crystal & system & functional & remark & result \\
\hline
bare monoclinic ZrO2(-111) & ordered monolayer of the alcohol C18H38O (R-OH → RO* + H*, R = octadecyl, H* on a surface anion), 2.25 molecules per nm², 1 per cell & rev-vdW-DF2 & this kind of calculation missed its lab check; such changes were mostly too negative & work function change upon coating (vacuum level shift, no band bending) -0.55 eV \\
unmodified tungsten (110) & ordered monolayer of the phosphonic acid C12H11O3P (R-PO(OH)2 → RPO3H* + ½ H2, R = biphenyl-4-yl), 4.72 molecules per nm², 2 per cell & r²SCAN+rVV10 on rev-vdW-DF2 geometries & this kind of calculation missed its lab check; such changes were mostly too negative & work function difference (coated minus uncoated) -2.86 eV \\